HfZr2Ni (P4/mmm), on the lattice of HfZr2Pd; SevenNet-0 (machine-learned potential); lowest optical-branch frequency at the BZ center (negative for an imaginary mode) 66.63 cm-1
triclinic ZnC4H4SeS3 (No. 1); GGA-PBEsol; lowest optical-branch frequency at the BZ center (negative for an imaginary mode) 46.18 cm-1; direction-averaged optical dielectric constant 4.028; directionally averaged long-wavelength refractive index 2.007
CsKHgO2 (I4mm); r²SCAN; lowest optical-branch frequency at the BZ center (negative for an imaginary mode) 41.94 cm-1
rhombohedral Al2 Ga5 P3 Sb4 (No. 160); r²SCAN; lowest optical-branch frequency at the BZ center (negative for an imaginary mode) 31.35 cm-1
Mg2Si (Fm-3m), -1.5% biaxial strain in the (110) plane; HSE; lowest optical-branch frequency at the BZ center (negative for an imaginary mode) 266.3 cm-1
gamma-InSe (R3m), +2.4% biaxial strain in the (0001) plane, other dimensions held; r²SCAN+D3(BJ); lowest optical-branch frequency at the BZ center (negative for an imaginary mode) 40.35 cm-1
tetragonal Cd1 Mg3 S4 (No. 115); r²SCAN; lowest optical-branch frequency at the BZ center (negative for an imaginary mode) 62.69 cm-1
trigonal Nb1 Ni2 Ti1 Zn2 (No. 164), uniaxial strain ∥ [1-100]: -1%; r²SCAN; lowest optical-branch frequency at the BZ center (negative for an imaginary mode) 103.5 cm-1
MgCu2WO6 (R3); PET-OMat-S (machine-learned potential); lowest optical-branch frequency at the BZ center (negative for an imaginary mode) 78.25 cm-1
SrTiF5 (C2/c); PET-OMat-S (machine-learned potential); lowest optical-branch frequency at the BZ center (negative for an imaginary mode) 33.34 cm-1
trigonal Bi1 Cd1 I6 Rb1 (No. 149), at a pressure of 6 GPa; GGA-PBEsol; lowest optical-branch frequency at the BZ center (negative for an imaginary mode) -40.13 cm-1; direction-averaged optical dielectric constant 5.958; directionally averaged long-wavelength refractive index 2.441; birefringence n∥ − n⊥ relative to the optic axis -0.059
orthorhombic Cu2 Mg1 S2 Se2 Si1 (No. 42); SevenNet-0 (machine-learned potential); lowest optical-branch frequency at the BZ center (negative for an imaginary mode) 65.09 cm-1
monoclinic Cd1 Ga1 Na1 Te3 (No. 8); MACE-MPA-0 (machine-learned potential); lowest optical-branch frequency at the BZ center (negative for an imaginary mode) 25.03 cm-1
A15 W, biaxial ε∥ = -0.75%, (001) plane; GFN1-xTB (tight binding); lowest optical-branch frequency at the BZ center (negative for an imaginary mode) 43.47 cm-1
monoclinic As1 Au1 O5 Zr1 (No. 15); HSE; lowest optical-branch frequency at the BZ center (negative for an imaginary mode) -128.5 cm-1
vacancy-ordered double perovskite Cs2ZrBr6; r²SCAN+D3(BJ); lowest optical-branch frequency at the BZ center (negative for an imaginary mode) 34.28 cm-1; direction-averaged optical dielectric constant 3.348; directionally averaged long-wavelength refractive index 1.830; birefringence n∥ − n⊥ relative to the optic axis 0.000
PbSi2Ge3 (P3m1); PET-OMAD-S (machine-learned potential); lowest optical-branch frequency at the BZ center (negative for an imaginary mode) 21.56 cm-1
HfNb3S6 (R-3); MACE-MPA-0 (machine-learned potential); lowest optical-branch frequency at the BZ center (negative for an imaginary mode) 53.72 cm-1
orthorhombic Ge2 Pb3 Si1 (No. 44); PET-MAD-S 1.6 (machine-learned potential); lowest optical-branch frequency at the BZ center (negative for an imaginary mode) 41.24 cm-1
orthorhombic Cu2 Mg1 S4 Si1 (No. 31), biaxial ε∥ = +1%, (001) plane; GGA-PBEsol; lowest optical-branch frequency at the BZ center (negative for an imaginary mode) 58.23 cm-1; direction-averaged optical dielectric constant 6.880; directionally averaged long-wavelength refractive index 2.623
MgY2Te4 (R-3m); PET-MAD-S 1.6+D3(BJ) (machine-learned potential); lowest optical-branch frequency at the BZ center (negative for an imaginary mode) 32.57 cm-1
orthorhombic Cl1 H3 Si1 (No. 36), at a pressure of 4 GPa; HSE06+D3; lowest optical-branch frequency at the BZ center (negative for an imaginary mode) 72.75 cm-1
hafnon (HfSiO4), biaxial ε∥ = -1%, (110) plane; r²SCAN; lowest optical-branch frequency at the BZ center (negative for an imaginary mode) 136.9 cm-1
RbBaP (P63/mmc); MACE-MPA-0 (machine-learned potential); lowest optical-branch frequency at the BZ center (negative for an imaginary mode) 33.55 cm-1
monoclinic Cd4 Hg2 S3 Se2 Te1 (No. 8), biaxial ε∥ = -3.6%, (001) plane; SevenNet-0 (machine-learned potential); lowest optical-branch frequency at the BZ center (negative for an imaginary mode) 11.27 cm-1
trigonal Al3 Ga5 Se7 Te1 (No. 156); r²SCAN+D3(BJ); lowest optical-branch frequency at the BZ center (negative for an imaginary mode) 12.36 cm-1
rhombohedral Hg1 Mg3 S2 Se2 (No. 160); DFT-LDA; lowest optical-branch frequency at the BZ center (negative for an imaginary mode) 27.22 cm-1
hexagonal Al4 Mg1 Sr1 (No. 191); PET-MAD-S 1.6 (machine-learned potential); lowest optical-branch frequency at the BZ center (negative for an imaginary mode) 102.1 cm-1
cubic Co1 Fe1 Si1 Ti1 (No. 216), biaxial ε∥ = -0.75%, (001) plane; GGA-PBEsol; lowest optical-branch frequency at the BZ center (negative for an imaginary mode) 235.2 cm-1
monoclinic Ca2 Cs4 S1 Te3 (No. 8), +1.5% shear deformation between [001] and [010]; GGA-PBEsol; lowest optical-branch frequency at the BZ center (negative for an imaginary mode) 19.31 cm-1; direction-averaged optical dielectric constant 3.992; directionally averaged long-wavelength refractive index 1.998
monoclinic Hg1 Te3 Zn2 (No. 5); GGA-PBEsol; lowest optical-branch frequency at the BZ center (negative for an imaginary mode) 31.57 cm-1
tetragonal Ag2 Mg1 Se4 Sn1 (No. 111), uniaxially strained by +3% along [001], zero transverse strain; PET-MAD-S 1.6 (machine-learned potential); lowest optical-branch frequency at the BZ center (negative for an imaginary mode) 39.39 cm-1